DFT results

[harmonic transition-state theory on optB88-vdW//rev-vdW-DF2] the reaction Al(C2H5)3Cl* → Al(C2H5)2Cl* + C2H5* on Al/Sc-terminated Al3Sc(111) (remark: the same calculation in rev-vdW-DF2 missed its lab check on barriers): log10 kf(200 °C) in s⁻¹ = 7.5, log10 kf(300 °C) in s⁻¹ = 8.4, log10 kf(400 °C) in s⁻¹ = 9.0, log10(k_rev/s⁻¹) at 300 °C, per site at unit coverages = 3.5
[DFT-LDA] antipolar orthorhombic Hf0.5Zr0.5O2 (Pbca) with 12.5 cat.% La, 6.25 cat.% Ce and charge-compensating oxygen vacancies (3.12% of O sites), stress-free, Hf13Zr13La4Ce2O62 SQS supercell, one configuration (remark: not checked against measurements; the polar phase is strongly distorted; the antipolar phase is strongly distorted): energy relative to the polar orthorhombic Pca2_1 phase = 2.8 meV per formula unit
[ωB97X-D3(BJ)] gas-phase oxidative addition of H2O to Pt(CH3)2 to form PtH(CH3)2(OH): Pt Hirshfeld charge (product) = 0.45 e
[r²SCAN+rVV10] isolated Ni atom on substrate-free 1H-MoS2 single layer with a same-side S vacancy pair on nearest-neighbour sites of the upper face, landing site when arriving from above, periodic 79-atom sheet: ε_HOMO relative to E_vac on the atom's side = -5.82 eV, bottom empty electronic level, measured from the vacuum level on the side where the atom sits = -4.80 eV
[LDA on rescaled PBEsol geometries] RuAl (Pm-3m), step along [1-10] on the (110) surface, unreconstructed, one layer high, from the vicinal (4 4 -1) surface with terraces 11.9 Å wide, lowest-energy edge termination in PBEsol at midway chemical potentials, whose least coordinated atom is Al with 7 neighbours, with 0.5 more Al atoms per period than the crystal and its terraces would have (remark: the same calculation in r2SCAN+rVV10 missed its lab check; not converged with the slab's thickness or the k-mesh): ledge energy per edge period with μ at the mean of its pure-element bounds = 119 meV, step line energy at the midpoint of the chemical potential range bounded by the pure elements = 28.3 meV/Å, step formation energy per period in the Ru-rich limit (μ_Ru of pure Ru) = 433 meV, step formation energy per period in the Al-rich limit (μ_Al of pure Al) = -195 meV
[r2SCAN meta-GGA] amorphous In-Ga-Zn-O (In:Ga:Zn = 1:3:6), O atom (bonded to 1 Ga and 2 Zn; 3.27 Å from the defect) at an O vacancy (charge 0; the missing O was bonded to 1 Ga and 2 Zn; nearest metals Ga at 1.5 Å, Zn at 1.6 Å, Zn at 2.6 Å, Ga at 2.9 Å and Zn at 3.7 Å) (remark: not checked against measurements; a learned potential made the glass; includes a lasting rearrangement of the glass; with the core hole its sign may differ): ΔEB(O 1s, initial state) with respect to the pristine-film O average = -1.10 eV, initial-state contribution to the O 1s binding energy shift, referenced to the same atom with no defect present = -0.49 eV
[LAK on r²SCAN geometries] low-density amorphous InGaZnO4 (5.53 g/cm³), H atom (neighbours Zn at 1.63 Å (which has 3 O), Zn at 1.74 Å (3 O), In at 2.30 Å (4 O); nearest O at 2.49 and 2.76 Å) at interstitial H (charge -1; as H on metal; nearest metals Zn at 1.6 Å, Zn at 1.7 Å, In at 2.3 Å, Ga at 3.3 Å and Zn at 3.5 Å) (remark: such values missed their lab check, which had only other elements; a learned potential made the glass; usually not the lowest form at this charge): ²H quadrupolar coupling constant (C_Q) = 0.071 MHz, asymmetry parameter η of the electric field gradient tensor = 0.47
[r²SCAN+rVV10] MeSO3H adsorbed on amorphous SiO2 with 4.1 F per nm², coverage 0.69 per nm², intact (remark: one small patch, and a learned potential made the glass; the surface is metastable, as it has a lower form): Bader charge on the adsorbate (net, positive for electron loss) = -0.01 e, E_vac(after adsorption) − E_vac(before adsorption) = -0.42 eV
[scalar-relativistic LDA] two-atom system of uncharged Ag and Cs in free space, spin treatment: unrestricted, state: lowest found (remark: unlike r2SCAN's): number of spin-up minus spin-down electrons with the atoms 0.6 Å apart = 4, number of spin-up minus spin-down electrons with the atoms 0.7 Å apart = 2
[a mean-field microkinetic model on r²SCAN+rVV10//rev-vdW-DF2 (worse than guessing on published processes)] thermal ALD of NiSi2 on its own Si-terminated (111) facet with Ni(iPr2DAD)2 in the first half-cycle and SiH2Cl2 in the second, doses: 10 Pa for 2 s then 100 Pa for 10 s, with 5 s purges, iPr-dad: 1,4-diisopropyl-1,4-diazabutadiene (remark: this model missed its lab check; growth from the precursor alone may be false; the model has no sink for the precursor's carbon, so any that stays limits growth; some by-products' volatility is assumed; saturation is unsure, as dense layers rebuild the surface; no growth of NiSi2, with solid SiC favoured; that may be false, as this functional puts deposition too far uphill; not yet steady): net Ni GPC at 300 °C = 0.0062 atoms/nm², net Si GPC at 300 °C = 0.012 atoms/nm²
[r²SCAN-D4 on a saddle from the learned potential OrbMol-v2] insertion channel of the gas-phase SiF2 + MoO2I2 reaction leading to MoO2(SiF2I)I (remark: not checked against measurements; DFT didn't confirm this saddle): electronic energy of the transition structure in step 1 of the 2-step singlet mechanism referenced to the isolated reactants = -19.9 kJ mol⁻¹, electronic energy of the transition structure in step 2 of the 2-step singlet mechanism referenced to the isolated reactants = -81.5 kJ mol⁻¹
[DFT-LDA] anatase TiO2 with 2 Sc for Ti and 1 W for Ti in 8 formula units, lowest arrangement found, stress-free, space group Cm, the ideal anatase cell's axes a ≤ b, single domain at 0 K and fixed strain (remark: the same calculation in r2SCAN+rVV10 missed its lab check; functionals disagree on whether it's polar; the cell is polar, so this may be a frozen ferroelectric's response): large-signal permittivity along a over ±1 MV/cm = 64.4, induced dipole moment per unit volume along a at 1 MV/cm = 5.61 μC/cm2, a-axis stored energy density U at 1 MV/cm = 2.51 J/cm³